reaction Co(CO)3(NO)* → Co(CO)3* + NO* on Si-terminated CoSi2(111) precovered with 3.6 CO per nm², lateral cell area: 1.12 nm² by rev-vdW-DF2 (remark: this method missed its lab check on clean surfaces' barriers; the path may rise further; only an estimate, as no saddle converged) → activation barrier from the adsorbed reactant 0.87 eV, energy of the transition state relative to the gas-phase reactant 0.43 eV
reaction MoF5* + SiH3* → MoF4* + SiH3F* on Si-terminated hexagonal MoSi2(10-11) by RPBE//rev-vdW-DF2 (remark: the surface itself rearranges; the barrier may be too low, as DFT didn't follow the whole path) → activation barrier from the separately adsorbed reactants 0.90 eV